Calculated properties

Within DFT (PBEsol), Mg2Ag4Si2Se5S3 (P1) is found to have a formation energy of -0.5 eV/atom. IrSn2 (Fm-3m) was studied in vdW-DF-cx, where its formation energy equals -0.3 eV/atom. Within hybrid DFT (HSE06), Ta6AgSn (Pm-3) (remark: doubtful: it includes the strain energy of another functional's geometry) is found to have a formation energy of 0.1 eV/atom. Within mBEEF, CaCuAl (I4/mmm) is found to have a formation energy of -0.3 eV/atom.